Computed values

We ran transition-state theory on ωB97M-V//r2SCAN+rVV10 on the reaction O-H* + AlMe3 → O-AlMe2* + CH4 (AlMe3 = trimethylaluminium) on amorphous SiO$_2$ with 4.1 OH per 100 Å² of surface (10 Pa gas pressure, 1.45 nm² cell) (remark: r2SCAN+rVV10 missed its lab check on sticking probabilities; one patch of a glass that a learned potential made; the slab has a lower form) and found that its log10 of the net rate per site in s⁻¹ at 150 °C, ignoring competing reactions is 4.5, its log10 of the net rate per site in s⁻¹ at 250 °C, ignoring competing reactions is 4.4, its log10 of the net rate per site in s⁻¹ at 350 °C, ignoring competing reactions is 4.3 and its log10 of the net rate per site in s⁻¹ at 450 °C, ignoring competing reactions is 3.9.